Calculated properties

Q: What does transition-state theory on optB88-vdW//r2SCAN+rVV10 give for the reaction BuSH → SBu* + H* (by S-H scission; BuSH = butanethiol) on clean Ru(0001) (lateral cell area 1.01 nm², under 10 Pa of gas) (remark: r2SCAN+rVV10 missed its lab check on sticking probabilities)?
A: The log10 of the net turnover frequency in s⁻¹ at 150 °C, neglecting competing reactions is 4.4, the log10 of the net turnover frequency in s⁻¹ at 250 °C, neglecting competing reactions is 4.4, the log10 of the net turnover frequency in s⁻¹ at 350 °C, neglecting competing reactions is 4.3 and the log10 of the net turnover frequency in s⁻¹ at 450 °C, neglecting competing reactions is 4.3.

Task: estimate the transition-state theory on ωB97M-V//r2SCAN+rVV10 result for the reaction O-[C3H9Si]* + Hf(OtBu)4 → O-Hf(OtBu)3* + [C3H9Si]OtBu (Hf(OtBu)4 = tetrakis(tert-butoxo)hafnium) at a full inhibitor layer of (dimethylamino)trimethylsilane (bound by SiMe3(NMe2) + H* → SiC3H9* + C2H7N; 2.8 per nm²), less one molecule per cell, on amorphous SiO2 surface bearing 4.1 OH groups per nm² (lateral cell area 1.45 nm², under 10 Pa of gas) (remark: not checked against measurements; one patch of a glass that a learned potential made; the slab has a lower form; with estimated vibrations).
Answer: log10 of the net turnover frequency in s⁻¹ at 150 °C, neglecting competing reactions -26.6, log10 of the net turnover frequency in s⁻¹ at 250 °C, neglecting competing reactions -22.7 and log10 of the net turnover frequency in s⁻¹ at 350 °C, neglecting competing reactions -20.1

Q: What does transition-state theory on r2SCAN+rVV10 give for the reaction Ru(EtCp)2 → C14H17Ru* + H* (by C-H scission; Ru(EtCp)2 = bis(ethylcyclopentadienyl)ruthenium) at a full inhibitor layer of acetylacetone (enol) (bound by Hacac → C5H7O2* + ½ H2; 2.7 per nm²) on bare W(110) (1.48 nm² cell, gas at 10 Pa) (remark: not checked against measurements; an unconfirmed saddle; assumes that the H is carried off; with estimated vibrations)?
A: The log10 of the net turnover frequency in s⁻¹ at 150 °C, neglecting competing reactions is -13.0, the log10 of the net turnover frequency in s⁻¹ at 250 °C, neglecting competing reactions is -10.9 and the log10 of the net turnover frequency in s⁻¹ at 350 °C, neglecting competing reactions is -9.4.

Q: What does transition-state theory on r2SCAN+rVV10 give for the reaction [C4H9O3P]H* + Ru(EtCp)2 → [C4H9O3P]Ru(EtCp)* + EtCpH (Ru(EtCp)2 = bis(ethylcyclopentadienyl)ruthenium) at a full inhibitor layer of butylphosphonic acid (bound by BuPO3H2 → PC4H10O3* + ½ H2; 5.4 per nm²), less one molecule per cell, on clean Cu(111) (lateral cell area 1.48 nm², under 10 Pa of gas) (remark: not checked against measurements; no saddle was found; the products lie above the transition state; the reference layer relaxed to a lower form; with estimated vibrations)?
A: The log10 of the net turnover frequency in s⁻¹ at 150 °C, neglecting competing reactions is -31.8, the log10 of the net turnover frequency in s⁻¹ at 250 °C, neglecting competing reactions is -25.5 and the log10 of the net turnover frequency in s⁻¹ at 350 °C, neglecting competing reactions is -21.2.

Task: estimate the transition-state theory on r2SCAN+rVV10 result for the reaction SiMe3(NMe2) → SiC4H12N* + CH3* (SiMe3(NMe2) = (dimethylamino)trimethylsilane) on adsorbate-free amorphous Al2O3 (lateral cell area 1.11 nm², under 10 Pa of gas) (remark: this method missed its lab check on sticking probabilities; one patch of a glass that a learned potential made; with estimated vibrations).
Answer: log10 of the net turnover frequency in s⁻¹ at 150 °C, neglecting competing reactions 0.9, log10 of the net turnover frequency in s⁻¹ at 250 °C, neglecting competing reactions 3.0, log10 of the net turnover frequency in s⁻¹ at 350 °C, neglecting competing reactions 3.8 and log10 of the net turnover frequency in s⁻¹ at 450 °C, neglecting competing reactions 3.0

Task: estimate the transition-state theory on optB88-vdW//r2SCAN+rVV10 result for the reaction Hf(NMe2)4 → Hf(NMe2)3* + NMe2* (Hf(NMe2)4 = tetrakis(dimethylamido)hafnium) at a full inhibitor layer of bis(dimethylamino)dimethylsilane (bound by SiMe2(NMe2)2 + H* → SiC4H12N* + C2H7N; 1.4 per nm²) on Cu2O(100) with 5.6 bridging OH/nm² (model of native copper oxide) (lateral cell area 1.43 nm², under 10 Pa of gas) (remark: not checked against measurements; from a constrained structure, not a true saddle; in the adsorbed product the ligand only bridges to the surface; the product can fall back, so it assumes a further step that takes 1 s; with estimated vibrations).
Answer: log10 of the net turnover frequency in s⁻¹ at 150 °C, neglecting competing reactions -27.3, log10 of the net turnover frequency in s⁻¹ at 250 °C, neglecting competing reactions -25.6 and log10 of the net turnover frequency in s⁻¹ at 350 °C, neglecting competing reactions -24.5

Q: What does transition-state theory on r2SCAN+rVV10 give for the reaction C5H14NSi* + H2 → SiMe3(NMe2) + H* at a full inhibitor layer of (dimethylamino)trimethylsilane (bound by SiMe3(NMe2) → SiC5H14N* + ½ H2; 2.0 per nm²) on clean Mo(110) (lateral cell area 1.54 nm², under 10 Pa of gas) (remark: this method missed its lab check on layers' densities and losses; the loss may only thin the layer)?
A: The log10 of the net turnover frequency in s⁻¹ at 150 °C, neglecting competing reactions is -3.1, the log10 of the net turnover frequency in s⁻¹ at 250 °C, neglecting competing reactions is 0.2, the log10 of the net turnover frequency in s⁻¹ at 350 °C, neglecting competing reactions is 2.2 and the log10 of the net turnover frequency in s⁻¹ at 450 °C, neglecting competing reactions is 2.6.

Q: What does transition-state theory on ωB97M-V//r2SCAN+rVV10 give for the reaction O-H* + Hf(NEtMe)4 → O-Hf(NEtMe)3* + HNEtMe (Hf(NEtMe)4 = tetrakis(ethylmethylamido)hafnium) at a full inhibitor layer of butylphosphonic acid (bound by BuPO3H2 + OH* → PC4H10O3* + H2O; 3.3 per nm²) on amorphous HfO2 surface bearing 6.7 OH groups per nm² (lateral cell area 1.19 nm², under 10 Pa of gas) (remark: not checked against measurements; a structure isn't fully relaxed; from a constrained structure, not a true saddle; one patch of a glass that a learned potential made; other bonds change too; the final products' energy is unknown; with estimated vibrations)?
A: The log10 of the net turnover frequency in s⁻¹ at 150 °C, neglecting competing reactions is -46.7, the log10 of the net turnover frequency in s⁻¹ at 250 °C, neglecting competing reactions is -39.2 and the log10 of the net turnover frequency in s⁻¹ at 350 °C, neglecting competing reactions is -34.1.

Task: estimate the transition-state theory on optB88-vdW//r2SCAN+rVV10 result for the reaction Si-H* + SiMe3(NMe2) → Si-SiMe3* + HNMe2 (SiMe3(NMe2) = (dimethylamino)trimethylsilane) on 2×1 reconstruction of Si(100) with one NH2 and one H coadsorbed on each dimer and NH2 at the same end of every dimer in a row (lateral cell area 1.18 nm², under 10 Pa of gas) (remark: r2SCAN+rVV10 missed its lab check on sticking probabilities; a higher saddle may lie on the way; the saddle covers only part of the step; with estimated vibrations).
Answer: log10 of the net turnover frequency in s⁻¹ at 150 °C, neglecting competing reactions -14.2, log10 of the net turnover frequency in s⁻¹ at 250 °C, neglecting competing reactions -12.2, log10 of the net turnover frequency in s⁻¹ at 350 °C, neglecting competing reactions -10.7 and log10 of the net turnover frequency in s⁻¹ at 450 °C, neglecting competing reactions -9.7

Task: estimate the transition-state theory on optB88-vdW//r2SCAN+rVV10 result for the reaction [C2H4S2]H* + MoCl5 → [C2H4S2]MoCl4* + HCl at a full inhibitor layer of 1,2-ethanedithiol (bound by ethanedithiol + NH2* → C2H5S2* + NH3; 3.4 per nm²), less one molecule per cell, on amorphous Si3N4 surface with 4.3 NH2 nm⁻² and 4.3 NH nm⁻² (lateral cell area 1.16 nm², under 10 Pa of gas) (remark: not checked against measurements; its edge-sharing tetrahedra may be unusually reactive; one patch of a glass that a learned potential made; the reference layer relaxed to a lower form; the slab has a lower form; with estimated vibrations).
Answer: log10 of the net turnover frequency in s⁻¹ at 250 °C, neglecting competing reactions 4.1, log10 of the net turnover frequency in s⁻¹ at 400 °C, neglecting competing reactions 4.0 and log10 of the net turnover frequency in s⁻¹ at 550 °C, neglecting competing reactions 3.6

Q: What does transition-state theory on optB88-vdW//r2SCAN+rVV10 give for the reaction SiH3Me → SiH2Me* + H* (SiH3Me = methylsilane) on p(2×2) asymmetric-dimer structure of clean Si0.5Ge0.5(100) (lateral cell area 1.22 nm², under 10 Pa of gas) (remark: r2SCAN+rVV10 missed its lab check on sticking probabilities; a lower path may exist; one random arrangement of the alloy; the product can fall back, so it assumes a further step that takes 1 s)?
A: The log10 of the net turnover frequency in s⁻¹ at 150 °C, neglecting competing reactions is 1.5, the log10 of the net turnover frequency in s⁻¹ at 250 °C, neglecting competing reactions is 1.5, the log10 of the net turnover frequency in s⁻¹ at 350 °C, neglecting competing reactions is 1.2 and the log10 of the net turnover frequency in s⁻¹ at 450 °C, neglecting competing reactions is -0.3.

Task: estimate the transition-state theory on HSE06-D3(BJ)//r2SCAN+rVV10 result for the reaction O-H* + Ru(dmpd)2 → O-Ru(dmpd)* + Hdmpd (Ru(dmpd)2 = bis(2,4-dimethylpentadienyl)ruthenium) on amorphous TiO2 with 4.1 OH per nm² (1.46 nm² cell, gas at 10 Pa) (remark: r2SCAN+rVV10 missed its lab check on sticking probabilities; one patch of a glass that a learned potential made; the product can fall back, so it assumes a further step that takes 1 s).
Answer: log10 of the net turnover frequency in s⁻¹ at 150 °C, neglecting competing reactions -2.2, log10 of the net turnover frequency in s⁻¹ at 250 °C, neglecting competing reactions 1.5, log10 of the net turnover frequency in s⁻¹ at 350 °C, neglecting competing reactions 2.3 and log10 of the net turnover frequency in s⁻¹ at 450 °C, neglecting competing reactions 2.3